Computed values

Crystal & Functional & Minimum adatom–Mg distance at the TS of the lowest-barrier hop [Å] & Adatom height at the transition state of the easiest hop, relative to the clean surface's outermost atom [Å] & Magnitude of the adatom's Hirshfeld magnetic moment (spin only) at the easiest hop's transition state [Bohr magnetons] \\
\hline
single Mo adatom on the Mg(0001) surface & r2SCAN+rVV10 & 2.86 & 2.04 & 4.58 \\